crystal; symmetry; case; theory; remark; result; lab value
SnZrSSe3; P2_1/m; -; DFT (LDA); doubtful: it includes the strain energy of another functional's geometry; energy of formation -0.9 eV per atom; -
ZrTiS4; P2/m; -; HSE06+D3; -; "shortest distance from Ti to its first shell of neighbours 2.425 Å; longest distance from Ti to its first shell of neighbours 2.437 Å"; -
C2H10N2O5; P21212; +2.4% biaxial strain in the (100) plane; rVV10; -; calculated smallest direct gap 3.330 eV; -
Pb6Cd4Se4TeS5; Pm; -1.5% uniaxial strain along [100]; hybrid DFT (HSE06); -; calculated smallest direct gap 0.902 eV; -
KNiO6I; P312; +1.2% uniaxial strain along [0001]; DFT (LDA); -; "energy relative to the unstrained cell 0.255 meV/atom; uniaxial stress, positive in tension 0.647 GPa"; -
Mg2Pd5P2; P4/mmm; -; MS-B86bl; -; density of states within about 0.2 eV of the Fermi level 0.224 states/eV per atom; -
C17H22B10; P-1; at 1.5 GPa; HSE06+D3(BJ); -; mean electron mass 3.33 electron masses; -
BeP2; P21/c; +0.5% biaxial strain in the (010) plane; GLLB-SC; -; hole mass (harmonic mean over directions) 0.450 m_e; -
YbSb2O4I; P4/mmm; -; DFT-PBEsol; doubtful: two programs disagree under PBEsol; density of states within about 0.2 eV of the Fermi level 0.244 states/eV per atom; -
trinickel silicide; Pm-3m; +1% biaxial strain in the (110) plane; GFN1-xTB (tight binding); -; volume 13 Å³ per atom; -
Au2GaSn2; Cmc2_1; +2.4% uniaxial strain along [010]; OFR2; -; density of states within about 0.2 eV of the Fermi level 0.259 states/eV per atom; -
silicon; C2/m; +3.6% biaxial strain in the (010) plane, other dimensions held; Stillinger-Weber (force field); -; lowest optical phonon at the zone centre (negative if imaginary) 124.5 cm⁻¹; -
ordered In0.8Ga0.2N; I-4; +2.4% biaxial strain in the (001) plane; PET-OMat-S+D3(BJ) (machine-learned potential); -; "energy relative to the unstrained cell 8.203 meV/atom; mean in-plane stress, positive in tension 3.531 GPa"; -
Sc8Se3; R-3m; -; DFT (LDA); -; calculated band gap 0.0 eV; -
C6H10INPbS2; P-1; -; DD-PBE0; -; calculated band gap 4.6 eV; -
Fe3PtNi2; Cmmm; +2.4% shear strain between [001] and [100]; DFT-PBEsol; -; "density of states within about 0.2 eV of the Fermi level 0.625 states/eV per atom; spin polarisation near the Fermi level -39.42 %; largest spin moment on one atom 2.696 μB; energy relative to the unstrained cell 2.960 meV/atom; shear stress 3.370 GPa"; -
h-BN; P63/mmc; -4.5% biaxial strain in the (0001) plane; r2SCAN+rVV10; -; "lattice constant a 2.389 Å; lattice constant c 6.462 Å; density 2.581 g/cm³; mean distance to the nearest neighbour 1.379 Å; shortest distance from B to its first shell of neighbours 1.379 Å; longest distance from B to its first shell of neighbours 1.379 Å"; unstrained BN (hexagonal, P63/mmc): a = 2.5, c = 6.7 Å, density = 2.2 g/cm³
Zn3Mn3Se2Te4; P3m1; -; DFT (r2SCAN); -; net moment 1.2 μB per atom; -
TiNi6Ge; P4/mmm; -; r2SCAN+rVV10; -; volume 11 Å³ per atom; -
WV3C2N2; P-6m2; -; DFT (LDA); -; "density of states within about 0.2 eV of the Fermi level 0.736 states/eV per atom; largest spin moment on one atom 0.000 μB"; -
YTiPt6; P4/mmm; +1.12% shear strain between [110] and [001]; DFT-PBEsol; -; "density of states within about 0.2 eV of the Fermi level 0.481 states/eV per atom; energy relative to the unstrained cell 0.733 meV/atom; shear stress 1.337 GPa"; -
orthorhombic PVO4; Cmcm; spins up-down-up-down; DFT (LDA); -; net moment 0.0 μB per atom; -
ZnSnAsP; I2_12_12_1; +3.6% uniaxial strain along [100], other dimensions held; M06-SX; -; calculated smallest direct gap 1.044 eV; -
Nb2Mn3Al; P4/mmm; -; PET-OMat-S (machine-learned potential); -; volume 14 Å³ per atom; -